Calculated properties

## (110) Bi2 O6 Se1 surface [#68], t<sub>film</sub> = 10.7 Å
GGA-PBEsol results
ionization energy: 6.60 eV

## (11-20) Cs1 S2 Sc1 surface [#160], t<sub>film</sub> = 5.7 Å
HSE06 hybrid DFT results
ionization energy: 4.38 eV

## (101) Ba3 O6 Y2 surface [#139], t<sub>film</sub> = 8.5 Å
DFT-LDA results
ionization energy: 4.09 eV

## (100) Hf1 S4 Sr2 surface [#55], t<sub>film</sub> = 18.2 Å
HSE06 hybrid DFT results
ionization energy: 5.72 eV